Computed values

crystal; space group; case; method; result
Hf2ZrS2Se4; P3m1; -; PBE+D3(BJ); "lattice constant a 3.687 Å; lattice constant c 17.88 Å"
AuLaO2; No. 194; cadmium substituting for lanthanum, doped with 12.5% cadmium; DFT-PBEsol; "lattice constant a 3.824 Å; lattice constant c 11.81 Å; mean distance from the doped site to its 6 nearest neighbours 2.372 Å; change in volume per atom -1.522 %"